Computed values

a (010)-oriented Sc5Sn surface (Cmcm) was studied in r²SCAN (remark: on (010), with the saddle 4.50 eV below the gas), where its r2SCAN activation energy for N2 dissociation from the gas phase equals 0.00 eV. Within r²SCAN, a (010)-oriented ThMn3Al2 surface (Cmmm) (remark: on the ThMn side of (010), nearest to Mn) is found to have a r2SCAN activation energy for N2 dissociation from the gas phase of 0.02 eV. a (001)-oriented Ru4AlGe3 surface (P4/mmm) was studied in r²SCAN (remark: on (001), next to Ge and Ru), where its r2SCAN activation energy for N2 dissociation from the gas phase equals 2.84 eV, its final-state energy for N2 dissociation onto adjacent sites (r2SCAN) equals 2.38 eV and its transition-state (TS) energy for N2 splitting at the r2SCAN level equals 2.839 eV. a (001)-oriented Fe3GaAl2 surface (P4/mmm) was studied in r²SCAN (remark: on (001), next to Fe), where its r2SCAN activation energy for N2 dissociation from the gas phase equals 2.44 eV and its transition-state (TS) energy for N2 splitting at the r2SCAN level equals 2.440 eV.